{"compound": "stannite-type Cu2ZnGeTe4", "method": "DFT-PBEsol", "calculated band gap [eV]": 0.0}
{"compound": "chalcopyrite silver indium ditelluride", "method": "Boltzmann equation in r2SCAN+rVV10", "share of the lattice thermal conductivity that is tunnelling between modes at 300 K by the Boltzmann equation in r2SCAN [%]": 5.93, "ratio of the best direction's lattice thermal conductivity to the worst's at 300 K by the Boltzmann equation in r2SCAN": 1.11, "lattice thermal conductivity in its worst direction at 300 K by the Boltzmann equation in r2SCAN [W/(m K)]": 1.50, "mean width of the phonons, as a share of their frequency, at 300 K by the Boltzmann equation in r2SCAN [%]": 5.00, "mean lattice thermal conductivity in r2SCAN with dispersion forces at 300 K [W/(m K)]": 1.56, "experimental value": "thermal conductivity 1.55 W/(m K) (chalcopyrite)"}